{"compound": "zinc-blende SiGe(110) slab", "space_group": "F-43m", "system": "H-terminated 3.9 Å slab", "method": "HSEsol", "CBM depth below vacuum [eV]": 2.61}